Computed values

## cubic BaF2 in Fm-3m, (111) surface, ending in F over Ba
DFT (r2SCAN) results
E − E_VBM of occupied surface states: 0.27 eV
mean in-plane tensile surface stress: 0.8 N/m

## alpha-PbO2-type stannic oxide in #60, (110) surface plane, terminated by O over Sn
DFT (r2SCAN) results
E − E_VBM of occupied surface states: 0.57 eV
mean in-plane tensile surface stress: -1.0 N/m